Computed values

formula; system; functional; remark; energy of the final state relative to the neutral dangling bond alone and NH3 in the gas [eV]
near-interface Si dangling bond backed by three O, SiO2 on Si0.5Ge0.5(001) strained to Si; 3.6 Å into the amorphous SiO2 from interface 2, total charge 0, reaction: Si• + NH3 → Si-NH2 + H; r2SCAN meta-GGA; "one path at one site in one model; the bonds that change differ from those named; an end point may not be fully relaxed; the products have a lower arrangement; not checked against measurements"; -0.20
SiO2 on Si(110); Si dangling bond (backed by three Si, a centre of the Pb family) near the interface, 0.9 Å into the Si from interface 1, total charge 0, reaction: Si• + NH3 → Si-NH2 + H; LC-ωPBE; "one path at one site in one model; the bonds that change differ from those named; the released atom ends up bonded, not free; the products have a lower arrangement; not checked against measurements"; 0.61